Relaxed structures from a DFT study of interstitial P in Zn2SnO4 (P4122)

They can include metastable forms and reference structures, such as a clean host or a free molecule. Learned potentials proposed many of the starting structures, and made any amorphous part.

A periodic cell (O64PSn16Zn32, charge -3), relaxed in r2SCAN with forces of up to 0.31 eV/Å left:
113
Lattice="6.133 6.133 -8.6148 6.133 -6.133 -8.6148 -6.133 6.133 -8.6148" pbc="T T T"
Zn 4.781 6.134 -23.674
O 6.067 4.569 -23.626
O 4.592 3.236 -21.607
O 4.594 6.078 -21.581
Sn 3.092 4.701 -21.522
Zn 6.157 4.737 -21.517
O 7.74 3.199 -21.438
O 3.127 4.287 -19.553
Sn 7.611 3.081 -19.366
O 6.224 4.567 -19.422
O 2.983 7.935 -19.391
O 2.917 1.509 -19.298
O 6.205 1.587 -19.319
O 9.081 1.564 -19.286
Zn 4.592 4.566 -18.281
O 2.11 5.948 -18.064
Sn 3.102 7.569 -17.364
O 1.556 0.029 -17.258
O 7.706 0.071 -17.282
O 1.601 2.818 -17.288
O 7.718 2.926 -17.293
O 1.579 9.073 -17.333
O 4.594 0.039 -17.162
Zn 0.014 1.398 -17.195
Sn 3.08 1.383 -17.233
Zn 6.141 1.397 -17.231
Sn 9.216 1.441 -17.217
O 4.614 6.205 -17.187
O 10.716 0.064 -17.148
O 4.564 2.902 -17.124
P 0.726 5.745 -17.106
Zn 1.55 10.709 -16.121
Zn 1.509 4.202 -15.784
O 3.141 7.68 -15.265
Zn 4.744 -0.011 -15.066
O 6.081 1.546 -15.127
O 9.32 1.531 -15.136
O -0.06 1.583 -15.074
O 3.209 1.56 -15.144
Sn 4.719 3.05 -15.054
Zn 4.713 6.125 -15.113
O 3.186 -1.572 -14.976
O 9.33 -1.529 -14.986
Sn -1.516 3.034 -14.988
O 6.059 4.578 -15.033
Zn -1.354 6.15 -15.023
O -0.143 7.765 -14.961
Sn -1.493 9.232 -15.025
O 3.232 4.51 -14.941
O -0.172 4.493 -14.746
Zn 1.57 1.528 -13.961
Zn 7.689 1.623 -14.006
Zn 1.555 7.674 -14.005
Zn 6.163 -1.487 -13.058
O 4.591 -0.058 -12.988
O 7.72 -0.051 -12.958
O 4.566 3.213 -12.984
O 4.55 6.099 -12.993
O 7.732 -2.933 -12.875
Sn 3.104 -1.445 -12.874
O -1.669 3.208 -12.927
O 7.65 3.26 -12.852
Sn 3.076 4.704 -12.883
Zn 6.112 4.785 -12.942
O -1.617 6.124 -12.944
O 1.59 -0.076 -12.836
O 1.615 3.185 -12.814
Zn -0.066 4.791 -12.8
O 1.567 6.071 -12.84
Zn -1.53 1.566 -11.857
Zn 4.488 1.568 -11.868
Zn -1.567 7.752 -11.819
O 6.185 -1.622 -11.065
Zn 7.22 0.136 -11.085
Sn 7.609 -3.051 -10.767
O 2.998 -1.585 -10.811
O 6.122 1.713 -10.782
Sn 1.436 3.064 -10.756
Sn 7.559 3.154 -10.793
O 0.064 4.58 -10.799
O 2.929 4.562 -10.817
O 6.16 4.629 -10.816
O -3.236 4.652 -10.839
Zn 1.391 6.159 -10.755
O 6.188 -4.528 -10.695
Zn 1.4 -0.013 -10.737
O 0.069 1.566 -10.721
O 2.92 1.57 -10.632
Zn -1.579 4.583 -9.711
Zn 4.567 4.597 -9.67
Zn 4.825 -1.493 -9.547
O 1.452 0.079 -8.661
O 1.548 2.957 -8.686
Zn -0.023 1.415 -8.619
Zn 6.087 1.673 -8.56
O -1.583 2.946 -8.566
O 4.569 -3.227 -8.46
Sn 2.975 1.434 -8.541
O 4.53 2.932 -8.502
O 4.184 -0.097 -8.307
Zn 1.563 -1.531 -7.548
Zn 1.558 4.597 -7.534
O -0.114 1.568 -6.523
O 3.12 1.671 -6.493
Sn -1.504 3.047 -6.498
O -0.091 4.538 -6.454
O 3.112 -1.64 -6.316
Zn 1.488 1.58 -5.381
O -1.604 3.156 -4.437
Sn 3.026 -1.387 -4.292
O 1.514 -0.025 -4.253
Zn -1.543 1.569 -3.22
Zn 1.347 0.045 -2.148

A periodic cell (O64PSn16Zn32, charge -1), relaxed in r2SCAN with forces of up to 0.21 eV/Å left:
113
Lattice="6.133 6.133 -8.6148 6.133 -6.133 -8.6148 -6.133 6.133 -8.6148" pbc="T T T"
Zn 4.787 6.146 -23.701
O 6.101 4.587 -23.606
O 4.47 6.022 -21.701
O 4.551 3.19 -21.618
O 7.754 3.182 -21.464
Zn 6.12 4.799 -21.489
Zn 3.876 7.731 -20.919
O 6.212 4.413 -19.49
O 2.942 4.561 -19.487
Sn 7.599 2.997 -19.408
O 6.199 1.54 -19.315
O 9.103 1.542 -19.291
O 2.93 1.578 -19.29
O 2.768 7.662 -19.299
Zn 4.636 4.647 -18.332
O 1.567 0.063 -17.281
O 7.716 0.052 -17.262
O 1.59 2.94 -17.298
O 7.722 2.901 -17.322
O 1.552 6.205 -17.276
O 1.597 9.08 -17.302
O 4.559 0.031 -17.183
Zn 0.024 1.394 -17.213
Sn 3.079 1.43 -17.212
Zn 6.122 1.356 -17.243
Sn 9.205 1.426 -17.211
O 4.557 2.929 -17.155
Zn 0.024 7.535 -17.225
Sn 3.083 7.551 -17.233
O 10.723 0.072 -17.146
O 4.448 6.085 -16.992
Zn 1.597 4.598 -16.152
Zn 7.695 4.509 -16.13
O 6.049 1.561 -15.151
O 3.205 7.752 -15.158
Zn 4.731 0.004 -15.083
O -0.061 1.609 -15.133
O 3.182 1.581 -15.137
O 9.337 1.625 -15.149
Sn -1.416 3.137 -15.138
Sn 4.676 3.069 -15.092
Zn -1.353 6.164 -15.073
O -0.039 7.723 -15.138
Sn -1.406 9.223 -15.059
O 3.224 -1.566 -15.008
O 6.077 -1.557 -15.019
O 6.085 4.545 -15.003
O -0.031 4.617 -15.041
O 3.216 4.566 -14.98
Zn 4.728 6.134 -15.018
Zn 7.638 1.559 -14.045
Zn 1.573 7.715 -14.021
Zn 1.497 1.596 -13.888
O -1.64 3.325 -13.128
O 4.579 -2.923 -13.017
Sn 9.16 -1.494 -12.956
O 4.577 -0.054 -12.975
O 4.582 3.227 -13.007
O -1.561 6.121 -12.988
O 4.6 6.102 -12.965
Sn 3.084 -1.45 -12.937
Zn 6.126 -1.368 -12.924
O 7.704 -0.045 -12.886
O 1.643 3.335 -12.902
Sn 3.094 4.747 -12.926
Zn 6.137 4.738 -12.93
Zn 0.029 4.818 -12.926
O 1.61 6.134 -12.872
O 7.68 -2.943 -12.829
O 1.596 -0.085 -12.828
O 7.75 3.183 -12.836
Zn 4.555 1.574 -11.857
Zn -1.54 7.704 -11.822
P -0.247 1.734 -11.389
O -3.21 4.56 -10.878
O 2.977 -1.634 -10.846
O 6.203 -1.556 -10.827
Zn 7.459 0.02 -10.764
O 3.001 4.586 -10.836
O 6.192 4.61 -10.833
O 0.103 4.721 -10.841
Zn 1.425 6.176 -10.774
O 6.212 -4.546 -10.694
Sn 7.591 -3.047 -10.743
Zn 1.572 -0.142 -10.662
O 6.145 1.608 -10.71
Sn 7.532 3.098 -10.749
Sn 1.515 3.171 -10.744
O 2.96 1.549 -10.649
O -0.224 0.635 -10.231
Zn -1.522 4.536 -9.754
Zn 4.604 -1.533 -9.68
Zn 4.615 4.597 -9.659
O 1.589 2.895 -8.659
O 4.561 -3.197 -8.563
O 1.689 0.009 -8.575
O 4.617 0.073 -8.557
Sn 3.116 1.445 -8.594
O -1.546 2.891 -8.555
O 4.587 2.954 -8.518
Zn 0.08 1.252 -8.407
Zn -4.562 4.586 -7.527
Zn 1.551 4.559 -7.538
O -0.05 1.567 -6.453
O 3.239 1.591 -6.529
Sn -1.427 3.078 -6.486
O 3.203 -1.515 -6.422
O 3.185 4.514 -6.406
Zn 1.599 1.568 -5.383
Sn 3.057 -1.368 -4.344
O 1.542 -0.039 -4.256
Zn -1.515 1.589 -3.229
Zn 1.399 0.024 -2.15

A periodic cell (O64PSn16Zn32, charge +3), relaxed in r2SCAN with forces of up to 0.36 eV/Å left:
113
Lattice="6.133 6.133 -8.6148 6.133 -6.133 -8.6148 -6.133 6.133 -8.6148" pbc="T T T"
Zn 4.75 6.118 -23.828
O 4.516 6.029 -21.851
Zn 6.165 4.83 -21.695
O 4.595 3.244 -21.615
O 7.645 3.267 -21.439
Zn 4.055 7.626 -20.823
O 2.888 4.569 -19.547
Sn 7.619 3.054 -19.403
O 6.012 4.985 -19.352
O 2.942 1.623 -19.289
O 9.048 1.585 -19.313
O 6.153 1.685 -19.336
O 2.796 7.777 -19.309
P 5.285 6.422 -19.203
Zn 4.279 4.218 -18.317
O 4.74 6.272 -17.676
O 7.687 2.997 -17.358
O 1.529 0.07 -17.304
O 7.671 0.098 -17.311
O 1.62 2.969 -17.33
O 1.683 6.186 -17.29
Sn 3.063 7.652 -17.252
O 1.58 9.086 -17.306
O 4.552 0.046 -17.175
O 10.68 0.105 -17.206
Sn 3.033 1.397 -17.211
Zn 6.115 1.375 -17.228
Sn 9.178 1.466 -17.243
Zn 0.065 7.49 -17.217
O 4.564 2.86 -17.106
Zn 1.557 4.58 -16.132
O 9.305 1.631 -15.189
O 3.275 7.648 -15.197
Zn 4.758 0.022 -15.086
O -0.058 1.586 -15.148
O 3.191 1.592 -15.145
O 6.057 1.591 -15.14
Sn -1.43 3.085 -15.093
O 6.028 4.628 -15.067
O -0.012 7.692 -15.127
Sn -1.374 9.201 -15.069
O -0.026 10.71 -15.078
O 6.07 -1.553 -15.021
Sn 4.69 3.082 -15.047
O -0.038 4.562 -14.989
O 3.227 4.602 -14.986
Zn -1.347 6.131 -15.032
Zn 4.741 6.174 -14.893
Zn 1.536 1.577 -14
Zn 7.661 1.579 -14.035
Zn 1.57 7.662 -13.99
O 4.512 -2.934 -13.017
Sn 9.164 -1.472 -13.028
Sn 3.068 -1.427 -12.971
O 4.558 -0.052 -12.987
O -1.613 3.181 -13.015
O 4.557 3.237 -12.996
O 7.686 -2.928 -12.859
Zn 6.132 -1.348 -12.925
O 7.726 -0.035 -12.892
Zn -0.001 4.715 -12.901
Sn 3.059 4.716 -12.898
Zn 6.137 4.77 -12.918
O -1.546 6.05 -12.942
O 4.558 6.081 -12.907
O 1.583 -0.036 -12.802
O 1.585 3.186 -12.77
O 7.694 3.216 -12.848
O 1.553 6.078 -12.837
Zn 4.636 1.585 -11.889
Zn -1.591 7.696 -11.885
O 2.965 -1.615 -10.864
Sn 7.543 -3.062 -10.787
O 6.193 -1.545 -10.847
Zn 7.486 0.024 -10.788
Sn 7.489 3.122 -10.767
O 0.066 4.511 -10.793
O -3.222 4.56 -10.845
O 2.947 4.612 -10.827
O 6.164 4.619 -10.828
Zn 1.331 6.163 -10.77
O 6.188 -4.55 -10.707
Zn 1.908 0.025 -10.723
O 6.172 1.576 -10.695
Sn 1.533 3.136 -10.708
O 3.03 1.666 -10.648
O 0.292 1.368 -10.493
Zn 4.647 -1.551 -9.652
Zn -1.581 4.575 -9.703
Zn 4.588 4.607 -9.67
O 1.644 2.947 -8.667
Zn 6.129 -4.712 -8.622
O 1.696 0.083 -8.625
Sn 3.195 1.467 -8.559
O 4.551 -3.189 -8.544
O 4.645 0.058 -8.541
O -1.503 2.877 -8.537
O 4.627 2.95 -8.519
Zn 0.275 1.483 -8.303
Zn -4.566 4.598 -7.585
Zn 1.575 -1.544 -7.501
Zn 1.549 4.636 -7.541
O 3.264 1.577 -6.502
Sn -1.424 3.086 -6.459
O 3.193 4.486 -6.455
O 3.22 -1.557 -6.366
O -0.062 1.559 -6.408
O -2.937 4.535 -6.404
Zn 1.627 1.549 -5.334
Sn 3.059 -1.425 -4.299
O 1.565 -0.056 -4.241
Zn -1.552 1.574 -3.203
Zn 1.381 0.025 -2.161

A periodic cell (O64PSn16Zn32, charge +5), relaxed in r2SCAN with forces of up to 0.22 eV/Å left:
113
Lattice="6.133 6.133 -8.6148 6.133 -6.133 -8.6148 -6.133 6.133 -8.6148" pbc="T T T"
Zn 4.775 6.129 -23.882
O 6.089 4.633 -23.661
Zn 6.339 4.638 -21.722
O 4.659 3.341 -21.591
O 7.743 3.194 -21.439
Zn 3.704 7.939 -20.915
O 4.602 6.155 -20.738
O 2.781 4.53 -19.498
Sn 7.643 3.041 -19.384
O 6.206 4.846 -19.436
P 5.39 6.145 -19.39
O 2.908 1.604 -19.296
O 9.07 1.567 -19.297
O 6.196 1.652 -19.336
O 2.785 7.771 -19.274
O 4.605 6.138 -18.042
Zn 3.714 4.354 -17.869
O 1.521 0.082 -17.282
O 7.702 0.095 -17.288
Zn 6.121 1.373 -17.26
O 1.66 3.01 -17.327
O 7.722 2.988 -17.339
O 1.728 6.158 -17.281
Sn 3.043 7.686 -17.252
O 1.56 9.104 -17.287
O 4.564 0.034 -17.197
O 10.683 0.096 -17.234
Sn 3.05 1.389 -17.216
Sn 9.195 1.473 -17.227
Zn 0.045 7.501 -17.207
O 4.553 2.876 -17.114
Zn 1.51 4.59 -16.069
O 6.07 1.564 -15.173
O 3.297 7.629 -15.221
Zn 4.769 -0.004 -15.117
O -0.092 1.553 -15.085
O 3.204 1.561 -15.148
O 9.382 1.564 -15.122
Sn -1.429 3.113 -15.1
Sn 4.704 3.053 -15.056
O 6.039 4.611 -15.068
O -0.015 7.729 -15.132
Sn -1.385 9.225 -15.078
O -0.065 4.603 -14.983
O 3.246 4.598 -15.035
Zn -1.37 6.17 -15.042
O 9.432 -1.47 -14.936
Zn 4.773 6.167 -14.891
Zn 7.647 1.576 -14.09
Zn 1.563 1.54 -13.997
Zn 1.596 7.64 -14.008
O 4.585 -2.96 -13.035
Sn 3.154 -1.473 -12.965
Zn 6.175 -1.335 -12.952
O 4.604 -0.054 -13.002
O 4.58 3.234 -13.014
O -1.578 3.286 -13.043
O -1.565 6.13 -12.959
O 7.687 -2.938 -12.869
Sn 9.172 -1.524 -12.903
O 7.861 0.008 -12.876
Sn 3.061 4.694 -12.931
Zn -0.009 4.785 -12.898
Zn 6.126 4.766 -12.924
O 1.567 6.065 -12.863
O 4.55 6.071 -12.924
O 1.627 -0.103 -12.839
O 1.59 3.175 -12.813
O 7.805 3.15 -12.826
Zn 4.64 1.585 -11.902
Zn -1.572 7.722 -11.812
Zn 4.565 7.688 -11.828
O 2.996 -1.631 -10.867
O 6.159 -1.544 -10.87
O -3.226 4.566 -10.856
O 2.935 4.605 -10.86
O 6.159 4.623 -10.853
Sn 7.474 -3.097 -10.792
Zn 1.952 0.025 -10.773
Zn 7.441 0.02 -10.771
Sn 1.513 3.127 -10.766
O 0.064 4.516 -10.816
Zn 1.386 6.156 -10.77
O 6.155 -4.586 -10.688
O 0.092 1.298 -10.734
O 6.16 1.581 -10.673
O 3.004 1.672 -10.673
Sn 7.475 3.134 -10.748
Zn -1.573 4.574 -9.727
Zn 4.566 4.614 -9.717
Zn 4.634 -1.542 -9.644
O 1.628 0.125 -8.699
O 1.604 2.96 -8.715
Zn 6.124 -4.726 -8.612
Sn 3.154 1.503 -8.577
O -1.465 2.814 -8.57
O 4.577 -3.193 -8.529
O 4.606 0.089 -8.542
O 4.583 2.995 -8.51
Zn 0.205 1.509 -8.432
Zn -4.54 4.616 -7.562
Zn 1.562 -1.517 -7.534
Zn 1.597 4.646 -7.532
O -0.043 1.525 -6.494
O 3.228 1.655 -6.514
Sn -1.384 3.064 -6.468
O 3.204 -1.53 -6.389
O -2.899 4.507 -6.414
O -0.016 4.564 -6.413
Zn 1.592 1.548 -5.363
Sn 3.056 -1.357 -4.322
O 1.526 -0.05 -4.256
Zn 1.383 0.022 -2.155

A periodic cell (O64PSn16Zn32, atomic moments summing to 0.6 μB), relaxed in r2SCAN with forces of up to 0.19 eV/Å left:
113
Lattice="6.133 6.133 -8.6148 6.133 -6.133 -8.6148 -6.133 6.133 -8.6148" pbc="T T T"
Zn 4.789 6.138 -23.711
O 6.104 4.583 -23.61
O 4.488 6.013 -21.702
O 4.557 3.189 -21.618
O 7.752 3.195 -21.466
Zn 6.126 4.781 -21.491
Zn 3.839 7.701 -20.966
O 6.22 4.429 -19.477
O 2.943 4.559 -19.489
Sn 7.594 2.998 -19.409
O 6.199 1.538 -19.318
O 9.095 1.546 -19.289
O 2.93 1.58 -19.296
O 2.791 7.675 -19.301
Zn 4.629 4.637 -18.327
O 7.715 0.048 -17.267
O 1.57 0.068 -17.28
O 1.589 2.94 -17.296
O 7.725 2.902 -17.322
O 1.559 6.204 -17.283
O 1.603 9.08 -17.304
O 4.562 0.037 -17.181
O 10.724 0.069 -17.151
Zn 0.023 1.395 -17.216
Sn 3.081 1.434 -17.221
Zn 6.126 1.357 -17.242
Sn 9.206 1.42 -17.209
O 4.561 2.931 -17.156
Zn 0.026 7.527 -17.226
Sn 3.081 7.552 -17.227
O 4.464 6.098 -17
Zn 1.593 4.6 -16.152
Zn 7.699 4.511 -16.127
O 6.051 1.565 -15.152
O 3.208 7.759 -15.157
Zn 4.734 0.009 -15.082
O -0.06 1.605 -15.124
O 3.195 1.584 -15.147
O 9.343 1.623 -15.145
Sn -1.414 3.135 -15.136
Sn 4.686 3.077 -15.091
Zn -1.349 6.16 -15.072
O -0.036 7.719 -15.139
Sn -1.401 9.217 -15.063
O 3.219 -1.557 -15.002
O 6.074 -1.554 -15.021
O -0.03 4.61 -15.036
O 3.217 4.562 -14.986
O 6.089 4.553 -15.002
Zn 4.727 6.136 -15.014
Zn 7.634 1.562 -14.05
Zn 1.574 7.712 -14.018
Zn 1.538 1.592 -13.946
O -1.645 3.31 -13.118
O 4.569 -2.913 -13.013
Sn 9.165 -1.497 -12.957
O 4.571 -0.047 -12.975
O 4.578 3.225 -13.006
O -1.556 6.112 -12.984
O 4.594 6.103 -12.963
Sn 3.074 -1.429 -12.936
Zn 6.125 -1.361 -12.924
O 7.718 -0.04 -12.886
O 1.64 3.302 -12.887
Sn 3.091 4.745 -12.937
Zn 6.134 4.744 -12.927
Zn 0.028 4.811 -12.927
O 1.602 6.125 -12.869
O 7.678 -2.942 -12.83
O 1.577 -0.053 -12.817
O 7.755 3.18 -12.834
Zn 4.568 1.574 -11.851
Zn -1.541 7.7 -11.826
P -0.312 1.775 -11.342
O 2.973 -1.631 -10.851
O -3.205 4.558 -10.877
O 6.204 -1.556 -10.832
Zn 7.468 0.014 -10.764
O 2.997 4.585 -10.842
O 6.196 4.608 -10.831
O 0.1 4.686 -10.831
Zn 1.411 6.168 -10.774
O 6.207 -4.545 -10.699
Sn 7.586 -3.047 -10.744
O 6.159 1.603 -10.71
Sn 7.535 3.1 -10.749
Sn 1.533 3.16 -10.732
Zn 1.578 -0.149 -10.647
O 2.954 1.544 -10.648
O -0.244 0.647 -10.255
Zn 4.607 -1.536 -9.686
Zn -1.533 4.562 -9.737
Zn 4.618 4.596 -9.663
O 1.587 2.889 -8.656
O 4.561 -3.199 -8.563
O 1.675 0.014 -8.579
O 4.616 0.068 -8.56
Sn 3.118 1.436 -8.586
O -1.542 2.893 -8.557
O 4.585 2.95 -8.523
Zn 0.078 1.253 -8.395
Zn -4.561 4.589 -7.531
Zn 1.552 4.564 -7.533
O 3.24 1.589 -6.526
Sn -1.432 3.087 -6.478
O 3.209 -1.519 -6.42
O -0.056 1.574 -6.443
O 3.19 4.509 -6.407
Zn 1.598 1.566 -5.38
Sn 3.055 -1.366 -4.344
O 1.542 -0.04 -4.252
Zn -1.522 1.591 -3.229
Zn 1.397 0.026 -2.149

A periodic cell (O64PSn16Zn32, charge +2, atomic moments summing to 0.7 μB), relaxed in r2SCAN with forces of up to 0.21 eV/Å left:
113
Lattice="6.133 6.133 -8.6148 6.133 -6.133 -8.6148 -6.133 6.133 -8.6148" pbc="T T T"
Zn 4.851 6.133 -23.769
O 6.103 4.568 -23.642
O 4.608 3.207 -21.628
Zn 6.355 4.534 -21.626
Sn 3.108 4.633 -21.52
O 4.896 5.979 -21.477
O 7.828 3.149 -21.444
Zn 3.439 8.13 -20.865
P 4.975 6.711 -20.021
O 2.968 4.551 -19.475
Sn 7.64 3.008 -19.369
O 6.306 4.524 -19.441
O 6.232 1.54 -19.317
O 9.104 1.54 -19.273
O 2.94 1.601 -19.303
O 2.617 7.783 -19.151
Zn 4.634 4.606 -18.298
O 7.733 0.045 -17.264
O 1.577 0.094 -17.274
O 7.749 2.914 -17.29
O 1.595 2.951 -17.303
O 4.576 0.063 -17.197
O 10.735 0.084 -17.177
Zn 0.029 1.429 -17.228
Zn 6.146 1.369 -17.24
Sn 9.223 1.431 -17.201
Sn 3.088 1.456 -17.234
O 4.577 2.954 -17.154
O 1.552 6.202 -17.23
Zn -0.013 7.495 -17.195
Sn 3.022 7.598 -17.154
O 1.519 9.122 -17.21
O 4.567 6.233 -17.127
Zn 1.566 4.578 -16.135
Zn 7.692 4.569 -16.144
O 3.232 1.588 -15.165
O 6.064 1.574 -15.162
Zn 4.766 0 -15.105
O -0.05 1.592 -15.102
O 9.398 1.573 -15.103
Sn -1.41 3.121 -15.092
Sn 4.702 3.089 -15.084
Zn -1.38 6.158 -15.065
O -0.058 7.706 -15.117
O 3.224 7.746 -15.12
Sn -1.412 9.204 -15.098
O 3.275 -1.565 -14.997
O 6.136 -1.556 -15.019
O 9.411 -1.513 -14.956
O -0.05 4.608 -15.014
O 3.211 4.569 -14.989
O 6.09 4.575 -14.991
Zn 4.721 6.141 -15.046
Zn 7.639 1.538 -14.101
Zn 1.588 1.521 -13.994
Zn 1.57 7.656 -13.996
O 4.643 -2.925 -13.01
O 4.658 -0.044 -12.984
O 4.577 3.238 -13.008
O -1.585 3.347 -13.043
O -1.571 6.137 -12.97
O 4.522 6.107 -12.976
Sn 3.189 -1.453 -12.922
Zn 6.213 -1.343 -12.936
O 1.672 -0.122 -12.888
Sn 3.054 4.705 -12.928
Zn -0.011 4.788 -12.914
Zn 6.075 4.835 -12.925
O 7.726 -2.901 -12.834
O 7.895 0.019 -12.842
O 7.872 3.093 -12.763
O 1.598 3.183 -12.85
O 1.55 6.063 -12.846
Zn 4.555 1.585 -11.88
Zn -1.528 7.709 -11.803
O 0.174 1.334 -11.035
O 3.034 -1.638 -10.85
O 2.914 4.55 -10.852
O -3.256 4.577 -10.851
O 6.117 4.679 -10.853
O 6.231 -1.52 -10.833
Sn 1.459 3.059 -10.809
O 0.042 4.491 -10.823
O 6.209 -4.518 -10.708
Sn 7.588 -3.034 -10.748
Zn 1.651 -0.134 -10.742
Zn 7.439 0.057 -10.72
O 2.912 1.566 -10.686
O 6.078 1.631 -10.662
Zn 1.383 6.094 -10.743
Sn 7.398 3.18 -10.639
Zn 4.642 -1.544 -9.661
Zn -1.59 4.569 -9.695
Zn 4.521 4.616 -9.68
O 1.572 0.058 -8.684
O 1.498 2.87 -8.747
Sn 3.072 1.446 -8.603
O -1.554 2.896 -8.551
O 4.573 -3.195 -8.522
O 4.554 0.07 -8.541
Zn 0.035 1.327 -8.471
O 4.505 2.971 -8.532
Zn -4.518 4.637 -7.508
Zn 1.594 4.561 -7.55
O -0.047 1.561 -6.467
O 3.188 1.629 -6.543
Sn -1.386 3.082 -6.467
O 3.191 -1.536 -6.382
Zn 1.568 1.595 -5.366
Sn 3.036 -1.315 -4.32
O 1.51 -0.027 -4.246
Zn -1.534 1.571 -3.223
Zn 1.391 0.061 -2.135

A periodic cell (O64PSn16Zn32, charge +4, atomic moments summing to 0.8 μB), relaxed in r2SCAN with forces of up to 0.12 eV/Å left:
113
Lattice="6.133 6.133 -8.6148 6.133 -6.133 -8.6148 -6.133 6.133 -8.6148" pbc="T T T"
Zn 4.758 6.152 -23.757
O 6.087 4.605 -23.678
Zn 6.215 4.758 -21.696
O 4.609 3.265 -21.61
O 4.58 6.071 -21.591
O 7.67 3.245 -21.437
Zn 3.946 7.764 -20.903
O 2.87 4.572 -19.514
Sn 7.66 3.01 -19.399
O 5.987 4.911 -19.373
O 2.951 1.631 -19.273
O 9.075 1.552 -19.291
O 6.172 1.671 -19.332
O 2.859 7.769 -19.307
P 5.264 6.291 -19.212
Zn 4.211 4.143 -18.283
O 4.686 6.218 -17.73
O 7.709 2.984 -17.35
O 1.53 0.059 -17.298
O 7.686 0.087 -17.297
O 1.63 2.959 -17.315
O 1.666 6.197 -17.292
O 1.585 9.096 -17.313
O 4.56 0.022 -17.168
O 10.691 0.087 -17.175
Sn 3.04 1.374 -17.193
Zn 6.126 1.357 -17.226
Sn 9.197 1.449 -17.212
Zn 0.041 7.506 -17.222
Sn 3.045 7.655 -17.244
O 4.589 2.82 -17.086
Zn 1.568 4.582 -16.134
O 3.278 7.641 -15.199
Zn 4.777 0.008 -15.083
O -0.067 1.587 -15.12
O 3.203 1.574 -15.131
O 6.07 1.577 -15.132
O 9.347 1.608 -15.143
Sn -1.42 3.116 -15.115
O 6.036 4.621 -15.071
Zn -1.345 6.153 -15.057
O -0.023 7.721 -15.142
Sn -1.395 9.22 -15.076
O 6.088 -1.569 -15.012
O 9.366 -1.554 -15.016
Sn 4.701 3.067 -15.033
O -0.033 4.593 -15.009
O 3.241 4.595 -14.994
Zn 4.752 6.166 -14.887
Zn 1.544 1.567 -13.997
Zn 7.662 1.577 -14.035
Zn 1.564 7.662 -14.005
O 4.535 -2.945 -13.005
Sn 9.181 -1.461 -12.972
Sn 3.1 -1.441 -12.972
O 4.577 -0.055 -12.977
O 4.57 3.236 -12.987
O -1.589 3.259 -13.043
O -1.55 6.097 -12.97
Zn 6.147 -1.352 -12.921
O 7.75 -0.021 -12.869
Sn 3.065 4.715 -12.908
Zn 0.002 4.766 -12.918
Zn 6.137 4.771 -12.916
O 4.562 6.079 -12.907
O 7.7 -2.92 -12.844
O 1.596 -0.062 -12.809
O 1.584 3.192 -12.792
O 7.738 3.209 -12.845
O 1.563 6.087 -12.842
Zn 4.643 1.584 -11.884
Zn -1.58 7.708 -11.867
O 2.958 -1.619 -10.862
O -3.21 4.569 -10.861
Sn 7.528 -3.074 -10.771
O 6.189 -1.549 -10.839
Zn 1.888 0.032 -10.768
Zn 7.466 0.023 -10.773
Sn 7.515 3.125 -10.77
O 0.06 4.517 -10.809
O 2.947 4.611 -10.836
O 6.175 4.611 -10.834
Zn 1.353 6.149 -10.764
O 6.189 -4.567 -10.692
O 0.1 1.353 -10.708
O 6.188 1.588 -10.692
O 2.991 1.668 -10.668
Sn 1.523 3.147 -10.74
Zn 4.637 -1.552 -9.653
Zn -1.577 4.57 -9.709
Zn 4.595 4.618 -9.681
O 1.613 0.113 -8.7
O 1.601 2.952 -8.696
Zn 6.127 -4.737 -8.61
O 4.608 0.072 -8.558
Sn 3.153 1.475 -8.577
O 4.557 -3.195 -8.547
O -1.484 2.842 -8.539
O 4.591 2.962 -8.524
Zn 0.218 1.518 -8.341
Zn -4.569 4.599 -7.569
Zn 1.566 -1.529 -7.53
Zn 1.569 4.642 -7.519
O 3.231 1.614 -6.525
O 3.213 -1.532 -6.394
O -0.063 1.548 -6.424
Sn -1.42 3.081 -6.444
O -2.931 4.522 -6.405
Zn 1.611 1.569 -5.337
Sn 3.058 -1.38 -4.323
O 1.551 -0.039 -4.244
Zn -1.541 1.563 -3.196
Zn 1.385 0.021 -2.157
